DFT results

1. β-silicon nitride [P63/m, No. 176], Ge incorporated on the Si sublattice adjacent to Ge incorporated on the Si sublattice (Ge_Si–Ge_Si), charge -1, spin 1/2, about C1 symmetry, nucleus: N with 2 Si at 1.66 to 1.69 Å and 1 Ge at 1.93 Å, 1.93 Å from the atom with the most spin: DD-PBE0 on HSE06 geometries (remark: this charge is never the stable one) isotropic ¹⁴N hyperfine coupling a 90.0 MHz, axial ¹⁴N hyperfine coupling b (A∥ = a + 2b) 7.32 MHz, quadrupole coupling eQVzz/h of ¹⁴N -1.86 MHz, net spin on the atom (in its Voronoi cell) 0.168 electrons
2. wurtzite aluminum nitride [P63mc, No. 186], S incorporated on the N sublattice adjacent to Zn incorporated on the Al sublattice (S_N–Zn_Al), charge +1, spin 1/2, about Cs symmetry, nucleus: N with 4 Al at 1.89 to 1.90 Å, 2.91 Å from the atom with the most spin, mean of 2 alike: PBEsol on HSE06 geometries isotropic ¹⁴N hyperfine coupling a 1.59 MHz, axial ¹⁴N hyperfine coupling b (A∥ = a + 2b) 2.66 MHz, quadrupole coupling eQVzz/h of ¹⁴N 0.29 MHz, net spin on the atom (in its Voronoi cell) 0.051 electrons